* cubic ordered Hf0.75Ti0.25C (Pm-3m, No. 221): anisotropic Eliashberg theory in r²SCAN r2SCAN superconducting critical temperature from the anisotropic Eliashberg equations 0.0 K
* tetragonal NiTh2C2 (I4/mmm, No. 139): anisotropic Eliashberg theory in r²SCAN r2SCAN superconducting critical temperature from the anisotropic Eliashberg equations 0.0 K
* hexagonal PdCoAs (P-62m, No. 189): anisotropic Eliashberg theory in r²SCAN r2SCAN superconducting critical temperature from the anisotropic Eliashberg equations 0.0 K